{"compound": "amorphous HfO2 surface bearing 6.7 OH groups per nm²", "system": "reaction O-H* + Hf(NMe2)4 → O-Hf(NMe2)3* + HNMe2 (Hf(NMe2)4 = tetrakis(dimethylamido)hafnium) at a full inhibitor layer of pyrrole (bound by pyrrole + OH* → C4H4N* + H2O; 3.3 per nm²), less one molecule per cell,, supercell area of 1.19 nm²", "method": "rev-vdW-DF2//r2SCAN+rVV10", "remark": "not checked against measurements; one patch of a glass that a learned potential made; the top may be a constrained point on the way into the layer", "transition-state energy relative to the separated reactants [eV]": -0.66, "transition-state energy relative to the adsorbed state [eV]": 0.25}
{"compound": "Mo(110)-(2×1)-O (0.5 ML, threefold hollow sites)", "system": "reaction HfCp(NMe2)3 → C11H22HfN3* + H* (by C-H scission, on the surface's metal atoms; HfCp(NMe2)3 = (cyclopentadienyl)tris(dimethylamido)hafnium), supercell area of 1.12 nm²", "method": "optB88-vdW//r2SCAN+rVV10", "remark": "r2SCAN+rVV10 missed its lab check on barriers; a lower path may exist; other bonds change too", "transition-state energy relative to the separated reactants [eV]": -1.03}
{"compound": "clean (0001) facet of Ru", "system": "reaction [C9H15N2]* + Ru(EtCp)2 → EtCp* + [C9H15N2]Ru(EtCp)* (Ru(EtCp)2 = bis(ethylcyclopentadienyl)ruthenium) at a full inhibitor layer of 1,3-diisopropylimidazol-2-ylidene (bound by IiPr → C9H15N2* + ½ H2; 1.9 per nm²), supercell area of 1.57 nm²", "method": "rev-vdW-DF2//r2SCAN+rVV10", "remark": "not checked against measurements; from a constrained structure, not a true saddle", "transition-state energy relative to the separated reactants [eV]": 5.77, "transition-state energy relative to the adsorbed state [eV]": 6.34}
{"compound": "clean (110) facet of W", "system": "reaction SiH(NMe2)3 → SiH(NMe2)2* + NMe2* (SiH(NMe2)3 = tris(dimethylamino)silane) at a full inhibitor layer of butanethiol (bound by BuSH → C4H9S* + ½ H2; 6.1 per nm²), less one molecule per cell,, supercell area of 1.48 nm²", "method": "rev-vdW-DF2//r2SCAN+rVV10", "remark": "not checked against measurements; from a constrained structure, not a true saddle; the inhibitors move aside, over an unknown barrier; the reference layer relaxed to a lower form", "transition-state energy relative to the separated reactants [eV]": 4.27, "transition-state energy relative to the adsorbed state [eV]": 4.76, "increase in TS energy caused by the inhibitor, relative to the uninhibited surface, each at its best site [eV]": 6.00}
{"compound": "clean (111) facet of Cu", "system": "reaction Cu(hfac)2 → Cu(hfac)* + hfac* (Cu(hfac)2 = bis(hexafluoroacetylacetonato)copper) at a full inhibitor layer of aniline (bound by aniline → C6H6N* + ½ H2; 5.4 per nm²), less one molecule per cell,, supercell area of 1.48 nm²", "method": "optB88-vdW//r2SCAN+rVV10", "remark": "not checked against measurements; a lower path may exist; from a constrained structure, not a true saddle; other bonds change too", "transition-state energy relative to the separated reactants [eV]": 3.90, "increase in TS energy caused by the inhibitor, relative to the uninhibited surface, each at its best site [eV]": 5.65}
{"compound": "clean (111) facet of Pt", "system": "reaction [C2H3O2]* + Ru(tmm)(CO)3 → [C2H3O2]Ru(tmm)(CO)2* + CO (Ru(tmm)(CO)3 = tricarbonyl(trimethylenemethane)ruthenium) at a full inhibitor layer of acetic acid (bound by AcOH → C2H3O2* + ½ H2; 7.2 per nm²), supercell area of 1.67 nm²", "method": "optB88-vdW//r2SCAN+rVV10", "remark": "not checked against measurements; an unconfirmed saddle", "transition-state energy relative to the separated reactants [eV]": 1.47, "transition-state energy relative to the adsorbed state [eV]": 1.91}
{"compound": "amorphous Si3N4 surface with 4.3 NH2 nm⁻² and 4.3 NH nm⁻²", "system": "reaction [C6H5O]* + Ru(EtCp)2 → EtCp* + [C6H5O]Ru(EtCp) (Ru(EtCp)2 = bis(ethylcyclopentadienyl)ruthenium) at a full inhibitor layer of phenol (bound by phenol → C6H5O* + H*; 1.7 per nm²), supercell area of 1.16 nm²", "method": "r2SCAN+rVV10", "remark": "not checked against measurements; from a constrained structure, not a true saddle; its edge-sharing tetrahedra may be unusually reactive; one patch of a glass that a learned potential made; the slab has a lower form", "transition-state energy relative to the separated reactants [eV]": 4.61, "transition-state energy relative to the adsorbed state [eV]": 5.68}
{"compound": "unpassivated (010)-oriented NiSi (Pnma axes, with b the smallest lattice constant)", "system": "reaction Ru(EtCp)2 → C14H17Ru* + H* (by C-H scission; Ru(EtCp)2 = bis(ethylcyclopentadienyl)ruthenium) at a full inhibitor layer of aniline (bound by aniline → C6H6N* + H*; 2.7 per nm²), supercell area of 1.13 nm²", "method": "optB88-vdW//r2SCAN+rVV10", "remark": "not checked against measurements; from a constrained structure, not a true saddle; the slab has a lower form; the top may be a constrained point on the way into the layer", "transition-state energy relative to the separated reactants [eV]": 0.64, "increase in TS energy caused by the inhibitor, relative to the uninhibited surface, each at its best site [eV]": 1.61}
{"compound": "clean TiN(100)", "system": "reaction [C4H11O3Si]* + Mo(CO)6 → [C4H11O3Si]Mo(CO)5* + CO at a full inhibitor layer of butyltrihydroxysilane (bound by Si(nBu)(OH)3 → SiC4H11O3* + ½ H2; 5.6 per nm²), supercell area of 1.78 nm²", "method": "rev-vdW-DF2//r2SCAN+rVV10", "remark": "not checked against measurements; from a constrained structure, not a true saddle", "transition-state energy relative to the separated reactants [eV]": 6.52, "transition-state energy relative to the adsorbed state [eV]": 6.78}
{"compound": "amorphous TiO2 with 4.1 OH per nm², carrying the product of O-H* + RuCp2 → O-Ru(C5H5)* + CpH", "system": "reaction Ru(C5H5)* + H2 → RuH(C5H5)* + H* (with that H on an atom that held the fragment), 1.46 nm² cell", "method": "optB88-vdW//r2SCAN+rVV10", "remark": "not checked against measurements; a lower path may exist; one patch of a glass that a learned potential made", "transition-state energy relative to the separated reactants [eV]": 0.76}
{"compound": "clean (111) face of CoSi2 exposing a Si-Co-Si triple layer", "system": "reaction Ru(tmm)(CO)3 → Ru(tmm)(CO)2* + CO* (Ru(tmm)(CO)3 = tricarbonyl(trimethylenemethane)ruthenium) at a full inhibitor layer of aniline (bound by aniline → C6H6N* + H*; 3.6 per nm²), supercell area of 1.10 nm²", "method": "rev-vdW-DF2//r2SCAN+rVV10", "remark": "not checked against measurements; a structure isn't fully relaxed; from a constrained structure, not a true saddle; the true top may be higher", "transition-state energy relative to the separated reactants [eV]": 1.77, "transition-state energy relative to the adsorbed state [eV]": 2.29, "increase in TS energy caused by the inhibitor, relative to the uninhibited surface, each at its best site [eV]": 3.25}
{"compound": "model ruthenium native oxide, disordered RuO2 on Ru(0001), OH density 3.8 per nm²", "system": "reaction [C4H9S]* + HfCl4 → Cl* + [C4H9S]HfCl3 at a full inhibitor layer of butanethiol (bound by BuSH + OH* → C4H9S* + H2O; 3.8 per nm²), supercell area of 1.57 nm²", "method": "optB88-vdW//r2SCAN+rVV10", "remark": "not checked against measurements; from a constrained structure, not a true saddle; its electronic state is in doubt; one patch of a glass that a learned potential made", "transition-state energy relative to the separated reactants [eV]": -0.13, "transition-state energy relative to the adsorbed state [eV]": 1.17}
{"compound": "amorphous SiO2 with a methylated surface, used as a model of SiOCH, having 2.8 Si-CH3 and 1.4 OH per square nanometer", "system": "reaction O-[C3H9Si]* + Si(OH)(OtBu)3 → O-Si(OtBu)3* + [C3H9Si]OH (Si(OH)(OtBu)3 = tris(tert-butoxy)(hydroxy)silane) at a full inhibitor layer of (dimethylamino)trimethylsilane (bound by SiMe3(NMe2) + H* → SiC3H9* + C2H7N; 0.7 per nm²), supercell area of 1.45 nm²", "method": "ωB97M-V//r2SCAN+rVV10", "remark": "not checked against measurements; a higher saddle may lie on the way; from a constrained structure, not a true saddle; one patch of a glass that a learned potential made; the slab may have a lower form", "transition-state energy relative to the separated reactants [eV]": 2.21, "transition-state energy relative to the adsorbed state [eV]": 3.25}
{"compound": "amorphous Al2O3 surface bearing 7.2 OH groups per nm²", "system": "reaction O-H* + MoO2Cl2 → O-MoO2Cl* + HCl at a full inhibitor layer of octylphosphonic acid (bound by OctPO3H2 → OctPO3H2*; 4.5 per nm²), supercell area of 1.11 nm²", "method": "ωB97M-V//r2SCAN+rVV10", "remark": "not checked against measurements; an unconfirmed saddle; one patch of a glass that a learned potential made; the reference layer relaxed to a lower form; the slab has a lower form", "transition-state energy relative to the separated reactants [eV]": 1.52, "transition-state energy relative to the adsorbed state [eV]": 1.98}
{"compound": "OH-terminated wurtzite ZnO(0001) with a bridging hydroxyl density of 5.6 nm⁻²", "system": "reaction [C6H5N]H* + Ru(EtCp)2 → [C6H5N]Ru(EtCp)* + EtCpH (Ru(EtCp)2 = bis(ethylcyclopentadienyl)ruthenium) at a full inhibitor layer of aniline (bound by aniline + OH* → C6H6N* + H2O; 4.9 per nm²), less one molecule per cell,, supercell area of 1.44 nm²", "method": "HSE06-D3(BJ)//r2SCAN+rVV10", "remark": "not checked against measurements; from a constrained structure, not a true saddle; the polar slab has an unscreened field", "transition-state energy relative to the separated reactants [eV]": 6.35, "transition-state energy relative to the adsorbed state [eV]": 7.11}
{"compound": "uncovered cubic TaN(100) in a distorted form", "system": "reaction HfCp2Cl2 → C10H9Cl2Hf* + H* (by C-H scission, with the H going to the surface's N; HfCp2Cl2 = dichlorobis(cyclopentadienyl)hafnium), supercell area of 1.54 nm²", "method": "r2SCAN+rVV10", "remark": "this method missed its lab check on barriers; a structure isn't fully relaxed; the ideal slab's distortion is peculiar to this cell", "transition-state energy relative to the separated reactants [eV]": -2.00}